First-principles data

[PBEsol] RuAl in Pm3̄m, random distribution of Zr on the Al sublattice, 24% of Al sites, equivalent to 11.8 per 100 total lattice sites: shortest Zr–Zr distance = 3.07 Å, minimum Zr–Al nearest-neighbor distance = 2.92 Å, minimum Zr–Ru nearest-neighbor distance = 2.58 Å, shortest Al–Al distance = 2.91 Å, minimum Al–Ru nearest-neighbor distance = 2.53 Å, shortest Ru–Ru distance = 2.81 Å